A nearest-neighbor Mg_Si–Ti_Si pair in 4H-SiC (4H polytype, charge -2, C1 symmetry, local vibrational mode: the 3rd highest of 5, mostly of atoms other than the defect's Mg, in a phonon gap) was studied in DFT (r2SCAN), where its kinetic energy distribution (KED) fraction for one carbon atom 2.07 Å from the defect's magnesium equals 0.27, its kinetic energy distribution (KED) fraction for one carbon atom 2.08 Å from the defect's magnesium equals 0.16, its kinetic energy distribution (KED) fraction for one carbon atom 2.09 Å from the defect's magnesium equals 0.15, its proportion of the vibrational mode's kinetic energy localised on the magnesium of the defect equals 0.08 and its kinetic energy fraction of the mode localized on a C atom near the defect equals 0.03.
Within r2SCAN on r2SCAN+rVV10 geometries, a surface O atom (bonded to 3 Ti; accepting an H bond from N; 0.1 Å below the adsorbate-free surface's top heavy atom; one of 3 alike) beside reacted Hf(NEtMe)4 (turned into C12H35HfN4 (with H3 from the slab, on O)) on TiN(111), with a full layer of O in the places of the next N, and H on one O in three (coverage 0.62 per nm²) (remark: an idealized termination; other products may be lower; the hole is probably overscreened in this small cell) is found to have a q_Bader(O) with the core hole (hole charge included) of -0.82 e.
Within DFT (PBEsol), the band of the rock of CH3 bonded to three Mo (the higher in wavenumber of 2 such; one mode per cell) at the reacting site after the step AlMe2(OiPr) → AlMe(OiPr)* + Me* on bare (110)-oriented Mo (cell area 1.1 nm²) (remark: such values missed their lab check in r2SCAN+rVV10; the product may have lower forms) is found to have a harmonic frequency of 593 1/cm.
The band of the Si-O stretch of OH bonded to Si (mixed with the motion of the slab's own bonds; bend of OH bonded to Si; the lower in wavenumber of 2 such; 2 modes per cell) at the reacting site after the step Mg-O-H* + HfCl4 → Mg-O-HfCl3* + HCl (earlier: MgCp2 binds at O-H and loses Cp as CpH, then H2O replaces the grafted group's Cp with OH, releasing CpH) on α-cristobalite SiO2(101) with 4.9 single silanols per nm² (1.6 nm² cell) was studied in DFT (PBEsol) (remark: not checked against measurements; the product may have lower forms), where its IR intensity per cell with the field normal to the surface equals 250 km/mol.
the reaction Ru(chd)* → Ru(cyclo[CH2CHCHCHCHCH])* + H* on Al/Ru-terminated RuAl(110) (chd: 1,3-cyclohexadiene) was studied in harmonic transition-state theory on r2SCAN+rVV10//rev-vdW-DF2 (remark: the same calculation in rev-vdW-DF2 missed its lab check on barriers; the barrier may be too low, as DFT didn't follow the whole path; the slab's lower magnetic state isn't used), where its 200 °C forward rate constant, log10(k/s⁻¹) equals 9.8, its 300 °C forward rate constant, log10(k/s⁻¹) equals 10.3 and its 400 °C forward rate constant, log10(k/s⁻¹) equals 10.8.
Within hybrid DFT (HSE06), the B_Si defect in sinoite (Si₂N₂O) (overall spin moment 2 μB when the defect charge is +1, 1 μB when it is 0) (remark: the carrier changes its orbital on the way; such barriers missed their lab check, and real ones can be far lower) is found to have a classical hole trapping barrier from configuration-coordinate potential energy curves, defect charge 0 before capture of 0.12 eV.
AlCp adsorbed on Al/Cu-terminated θ-CuAl2(101) was studied in optB88-vdW//rev-vdW-DF2 (remark: the same calculation in rev-vdW-DF2 missed its lab check on binding energies), where its harmonic Gibbs free energy of adsorption at 10 Pa and 200 °C equals -0.37 eV, its harmonic Gibbs free energy of adsorption at 10 Pa and 300 °C equals -0.13 eV and its harmonic Gibbs free energy of adsorption at 10 Pa and 400 °C equals 0.10 eV.
the reaction MoCl5* → MoCl4* + Cl* on Si-terminated Mo3Si(110) precovered with 3.0 N(CH3)2 per nm² (1.35 nm² cell) was studied in harmonic transition-state theory on RPBE//rev-vdW-DF2 (remark: the layer rearranges into a higher form than its reference, and a lower one may exist; may be too fast, as any rise to the separated fragments isn't counted), where its 200 °C forward rate constant, log10(k/s⁻¹) equals 10.0, its 300 °C forward rate constant, log10(k/s⁻¹) equals 10.5, its 400 °C forward rate constant, log10(k/s⁻¹) equals 10.8 and its log10 γ (reaction probability per gas-phase collision with the surface, no blocking by the layer, 300 °C) equals -4.1.
Within BEEF-vdW on rev-vdW-DF2 geometries, an ordered monolayer of the thiol C8H18S (R-SH → RS* + H*, R = octyl, H* on a surface anion) on unfunctionalized RuO₂(110) (Γ = 5.1 molecules nm⁻², 2/cell) (remark: not checked against measurements; r2SCAN+rVV10's magnetism here may be an artefact; a packing that reacted further is lower, so the layer may not last; without spin, though the layer may be magnetic) is found to have an average reaction energy per adsorbate (uncoated surface and gas as reference, negative = favourable) of -1.89 eV.
The Hg_Hf defect in monoclinic HfO₂ (charge -1, spin 1/2, about C1 symmetry, nucleus: Hg with 6 O at 2.12 to 2.40 Å, part of the defect, 2.21 Å from the atom with the most spin) was studied in r2SCAN on HSE06 geometries, where its net spin within the atom's Voronoi cell equals 0.197 electrons.
The recoil ejection of SiCl from the surface of Si(100)-(2×1):Cl with one Cl per dimer Si atom (kick 50° from the outward normal at a random open azimuth to the group SiCl as a whole, which has 3 Si-Si bonds to the surface and whose Si lies 1.94 Å below the highest atom, 1.18 nm² cell at 0 K, one trajectory after a recoil of 8.587 eV, the departing fragment being the kicked atoms with any ligands that hung on them, less any that have broken away) was studied in r2SCAN molecular dynamics (remark: may be off, as the trajectory didn't conserve energy well), where its F_restore on the departing fragment, t = 17.38 fs equals 3.24 eV/Å, its F_restore on the departing fragment, t = 38.41 fs equals 2.80 eV/Å, its F_restore on the departing fragment, t = 80.35 fs equals 0.58 eV/Å, its F_restore on the departing fragment, t = 148.12 fs equals 0.44 eV/Å, its F_restore on the departing fragment, t = 271.34 fs equals -0.29 eV/Å and its F_restore on the departing fragment, t = 501.87 fs equals 1.22 eV/Å.
the aqueous conversion of [FeBr(H2O)5]⁺ (octahedral, quintet) to [FeBr(H2O)4]⁺ (trigonal bipyramidal, quintet) (balancing H2O in the liquid state) was studied in ωB97M-V/SMD//B3LYP-D4 with no outer waters (remark: not checked against measurements), where its standard-state Gibbs free energy change (25 °C) equals 10.5 kJ mol⁻¹.
Vacancy-assisted Cd migration in ScAl (Pm3̄m) (Sc sublattice, paired with V_Sc, rich limits at the elemental references or the onset of spontaneous vacancy formation, other compounds not considered) was studied in DFT (r2SCAN) (remark: this method missed its lab check; the whole cell distorts, so it may depend on the cell's size; an upper bound; diffusion in real samples may be far faster), where its E_a for diffusion, equilibrium c_v, Sc-rich equals 2.67 eV and its E_a for diffusion, equilibrium c_v, Al-rich equals 1.68 eV.
the gas-phase protolysis SiH(N(CH3)2)3 + PH3 → CH3N(CH3)Si(N(CH3)2)(PH2)N(CH3)CH3 + H2 was studied in ωB97X-D3(BJ), where its entropy of reaction at 298 K and 1 bar equals -30.0 J/(mol K) and its ZPE correction to ΔH_rxn equals -10.3 kJ mol⁻¹.
ZrCl₄ on Ge(110) whose top Ge atoms each carry one H (molecular adsorbate, areal density 0.74 nm⁻²) was studied in r2SCAN+rVV10, where its net atoms-in-molecules (Bader) charge on the adsorbate equals -0.04 e and its adsorption-induced change in vacuum level, ΔE_vac equals 0.24 eV.
Within DFT (PBEsol), In₂O₃ (Ia3̄) (bixbyite-type, (011)[11̄1] shear, remaining stresses relaxed) is found to have a true shear stress at a shear strain of 21% of 11.2 GPa, a true shear stress at a shear strain of 24.5% of 11.9 GPa and a true shear stress at a shear strain of 28% of 11.6 GPa.
rutile GeO₂:Nb (P42/mnm) with Nb_Ge on 2.08% of Ge sites, 7.5×10²⁰ cm⁻³ (periodic charge-neutral doping, pristine r2SCAN lattice constants, SOC not included) was studied in LAK on r2SCAN geometries (remark: not checked against measurements), where its total magnetic moment per dopant equals 1 Bohr magnetons, its Nb magnetic moment equals 0.78 Bohr magnetons and its moment carried by the atoms neighbouring niobium equals -0.05 Bohr magnetons.
a regular silicon–oxygen bond near the interface of SiO₂ on Si₀.₅Ge₀.₅(001) strained to silicon (0.8 Å into the amorphous SiO2 from interface 1, total charge 0, reaction: Si-O + H2 → Si-H + H-O) was studied in HISS (remark: one path at one site in one model; not checked against measurements), where its initial-state energy, E_IS, with the lone neutral site and H₂ in the gas phase as the energy zero equals 0.01 eV, its apparent activation energy relative to the separated neutral site and gas-phase H₂ equals 3.16 eV and its formation energy of the final state from the neutral site and gas-phase H₂ equals 2.36 eV.
Within CCSD(T)//ωB97X-D3(BJ), the gas-phase dissociative ionization e⁻ + WO2(OMe)2 → WO2(OMe) + OCH3⁺ (rearranged) + 2 e⁻ (remark: not checked against measurements) is found to have a thermochemical threshold at 0 K of 11.78 eV.
Within DFT (r2SCAN), an O atom (bonded to 1 Ga and 3 Zn; 3.82 Å from the defect) at an O vacancy holding one H (charge -1; as H on metal; the missing O was bonded to 2 Ga and 1 Zn; nearest metals Zn at 1.8 Å, Ga at 1.9 Å, Ga at 2.1 Å, Zn at 2.7 Å and Ga at 3.4 Å) in a-Ga-Zn-O (cation ratio Ga:Zn = 1:2) (remark: not checked against measurements; a learned potential made the glass; metals trap two of the electrons, and in HSE06 such forms are almost never as stable as charge +1; without the cell's charged background, about 0.2 eV higher per unit of positive charge; with the core hole its sign may differ) is found to have an initial-state O 1s core-level binding energy shift relative to the O average in the defect-free film of 0.28 eV and an initial-state O 1s core-level shift (CLS) from the same atom's binding energy in the pristine structure of -0.15 eV.
Within DFT (r2SCAN), FeAl (Pm3̄m) (shear plane (112), shear direction [1̄1̄1], remaining stresses zero) (remark: a lower, probably false magnetic state was set aside; run without spin, though a magnetic state lies lower at the highest stress; past the first instability in r2SCAN) is found to have a shear-induced dilatation at 26.2% shear strain of 2.1 %, a shear-induced dilatation at 27.1% shear strain of 2.3 % and a shear-induced dilatation at 28% shear strain of 2.3 %.
the aqueous cleavage of the Si-O bond of Si(OH)3-OAs(OH)2 (a cluster model of arsenic-doped oxide) by water (helped by NH3) (explicit solvation by 3 further H2O, 1 mol dm⁻³ etchant, by an associative mechanism) was studied in ωB97M-V/SMD//B3LYP-D4 (remark: this method missed its lab check), where its electronic energy of the entrance-channel complex relative to the separated-reactant asymptote equals -54.7 kJ mol⁻¹, its electronic energy change from the isolated reactants to the first TS (silicon–oxygen bond formation and hydrogen transfer) equals -19.2 kJ mol⁻¹, its ΔE_el(separated reactants → intermediate adduct) equals -44.0 kJ mol⁻¹, its relative electronic energy of TS2 (Si-O scission, separated reactants as zero) equals -35.3 kJ mol⁻¹ and its relative electronic energy of the product complex (separated reactants set to zero) equals -59.2 kJ mol⁻¹.
Ca on Ga's site with added H near the interface of Si3N4 on the polar faces of GaN (3.0 Å inside GaN from interface 1, Si₃N₄/GaN on the (0001) Ga face) was studied in DFT (r2SCAN) (remark: one site in one model; its depth differs with its charge; this method missed its lab check), where its N–H separation at charge state 0 equals 1.024 Å, its nitrogen–hydrogen harmonic stretching wavenumber, charge state 0 equals 3372 1/cm, its anharmonically corrected N-H stretching frequency, q = 0 equals 3212 1/cm, its harmonic N–deuterium stretch wavenumber, q = 0 equals 2464 1/cm and its ν_anh(N-D), charge 0 equals 2378 1/cm.
Within hybrid DFT (HSE06), Na at an interstitial site near the interface between (001)-oriented silicon and its SiO₂ overlayer in model 2 (0.3 Å into the amorphous SiO2 from interface 1, bonded to 5 O at charge +1, Fermi level at the VBM of Si, against bcc Na) (remark: one site in one model; a hybrid's energy for a metal is a doubtful reference; not checked against measurements) is found to have a formation energy of the +1 charge state of -1.96 eV.